DFT results

According to GGA-PBEsol, magnesium tin nitride (P3m1, #156) has a compression modulus of 123 GPa. At the SevenNet-l3i5 (machine-learned potential) level, HfNbMo2Co4Si4 (Pm) shows a compression modulus of 210 GPa. At the PET-OMat-S (machine-learned potential) level, NbVN2 (P-6, #174) shows a compression modulus of 293 GPa. According to MACE-MPA-0 (machine-learned potential), Ba3Zn3As2TeO14 (P321, #150) has a compression modulus of 73 GPa. According to GGA-PBE, K2LiP (Cmcm, #63) has a compression modulus of 18 GPa. According to PET-OMAD-S (machine-learned potential), Zr3TaSi2Ge2 (Fmmm, #69) has a compression modulus of 133 GPa. At the MACE-MPA-0 (machine-learned potential) level, MgHgCd2Te4 (I-4) shows a compression modulus of 34 GPa. At the PET-OMat-S (machine-learned potential) level, TiW4 (C2/m, #12) shows a compression modulus of 251 GPa. According to r²SCAN, ordered Zn0.75Cd0.25S0.75Se0.25 (Amm2, #38) has a compression modulus of 69 GPa. At the SevenNet-0 (machine-learned potential) level, ordered Zn0.75Cd0.25SeO3 (P-1, #2) shows a compression modulus of 70 GPa. At the PET-OMat-S (machine-learned potential) level, Ag3Cd3Sn2 (Pmm2, #25) shows a compression modulus of 51 GPa. According to PET-OMat-S (machine-learned potential), IrCo2Ni (P21/m) has a compression modulus of 202 GPa.